Calculated properties

A neutral Ga atom on Ge's site in clean strained-Ge (001) surface (2×1, −3.0% in-plane strain) (cell cross-section 1.20 nm² parallel to the surface) was studied in RPBE//r2SCAN+rVV10 (remark: r2SCAN+rVV10 missed its lab check), where its segregation energy from the ninth atomic layer to the sixth atomic layer (negative if favourable) equals -0.02 eV.
A neutral Bi atom on Si's site in Si(001)-(2×1):Br (cell cross-section 2.36 nm² parallel to the surface) was studied in HSE06-D3(BJ)//r2SCAN+rVV10 (remark: r2SCAN+rVV10 missed its lab check; its electronic state is in doubt), where its segregation energy from the ninth atomic layer to the sixth atomic layer (negative if favourable) equals 0.01 eV and its segregation energy from the ninth atomic layer to the top atomic layer, with that site's Br gone to the gas as ½ Br2 (negative if favourable) equals -0.47 eV.
Within r2SCAN+rVV10, a neutral Al atom on Si's site in Br-covered Si(001)-2×1 (2.36 nm² cell) (remark: this method missed its lab check) is found to have a segregation energy from the ninth atomic layer to the sixth atomic layer (negative if favourable) of -0.02 eV and a segregation energy from the ninth atomic layer to the top atomic layer, with that site's Br gone to the gas as ½ Br2 (negative if favourable) of 1.09 eV.
Within r2SCAN+rVV10, a neutral Al atom on Ge's site in Ge(001)-(2×1):Cl (cell cross-section 1.28 nm² parallel to the surface) (remark: this method missed its lab check) is found to have a segregation energy from the ninth atomic layer to the sixth atomic layer (negative if favourable) of 0.00 eV and a segregation energy from the ninth atomic layer to the top atomic layer, with that site's Cl gone to the gas as ½ Cl2 (negative if favourable) of 1.84 eV.